Calculated properties

Formula & Space group & Case & Method & Remark & Result \\
\hline
hexagonal BaPdO$_3$ & P6$_3$mc, no. 186 & - & GGA-PBEsol & - & min. optical phonon freq. at Γ (imag. as negative) 82.31 1/cm; mean clamped-ion dielectric constant 5.710; directionally averaged long-wavelength refractive index 2.389 \\
tetragonal Al$_2$Se$_5$ & I4/m, no. 87 & ε_[100] = -1%, uniaxial & r²SCAN & - & min. optical phonon freq. at Γ (imag. as negative) 93.45 1/cm; mean clamped-ion dielectric constant 8.295; directionally averaged long-wavelength refractive index 2.880 \\
monoclinic Lu$_4$S$_4$TeSe & C2/m, no. 12 & at the lattice parameters of Y$_4$S$_4$TeSe & GGA-PBEsol & - & min. optical phonon freq. at Γ (imag. as negative) 24.39 1/cm \\
tetragonal Co$_2$NbSi$_3$ & P-4m2, no. 115 & - & r²SCAN & - & min. optical phonon freq. at Γ (imag. as negative) 185.4 1/cm \\
orthorhombic MgCd$_2$S$_3$ & Immm, no. 71 & strained +3% in shear between [010] and [001] & GGA-PBEsol & - & min. optical phonon freq. at Γ (imag. as negative) 78.42 1/cm; lattice thermal conductivity (κ$_{xx}$ + κ$_{yy}$ + κ$_{zz}$)/3 at 300 K 2.830 W/mK; mean κ$_{lat}$ of the monoisotopic crystal at T = 300 K 2.841 W/mK \\
zinc-blende BeTe & - & ε_[110] = -2.25%, uniaxial & GFN1-xTB (tight binding) & - & min. optical phonon freq. at Γ (imag. as negative) 634.9 1/cm \\
monoclinic VNi & P2$_1$/m, no. 11 & ε_[010] = +0.8%, uniaxial & HSE12s & - & min. optical phonon freq. at Γ (imag. as negative) 79.71 1/cm \\
orthorhombic Ti$_2$VMoSi$_4$ & Pmm2, no. 25 & - & PET-OMat-S (machine-learned potential) & - & min. optical phonon freq. at Γ (imag. as negative) 126.1 1/cm \\
tetragonal Cd$_4$GeS$_5$ & I4/mmm, no. 139 & - & GGA-PBEsol & doubtful: differences from other cells or methods may come from unequal k-meshes, smearings or other settings & min. optical phonon freq. at Γ (imag. as negative) -105.0 1/cm \\
monoclinic RbNaTeBr$_4$Cl$_2$ & C2, no. 5 & - & HSE & - & min. optical phonon freq. at Γ (imag. as negative) 18.57 1/cm \\
orthorhombic HfTaNbC$_2$ & Imm2, no. 44 & under biaxial strain of -1% in the (001) plane & r²SCAN & - & min. optical phonon freq. at Γ (imag. as negative) 124.9 1/cm \\
orthorhombic KMg$_3$ZnPAs$_2$ & Pmm2, no. 25 & - & r²SCAN & - & min. optical phonon freq. at Γ (imag. as negative) 10.61 1/cm; mean clamped-ion dielectric constant 7.094; directionally averaged long-wavelength refractive index 2.663 \\
tetragonal Nb$_2$S & P4/nmm, no. 129 & ε_[110] = +1%, uniaxial & HSE06+D3(BJ) & - & min. optical phonon freq. at Γ (imag. as negative) 36.03 1/cm \\
NaLiCu2Br4 & I222 & - & HSEsol & doubtful: it relaxed to a cell whose proportions differ from the given one's by over 8% & min. optical phonon freq. at Γ (imag. as negative) 16.93 1/cm \\
Cd2Zn2SeTe3 & P3m1 & - & GGA-PBEsol & - & min. optical phonon freq. at Γ (imag. as negative) 26.01 1/cm \\
monoclinic Pb$_2$SnSe$_3$ & P2$_1$/m, no. 11 & - & GGA-PBEsol & - & min. optical phonon freq. at Γ (imag. as negative) 35.90 1/cm \\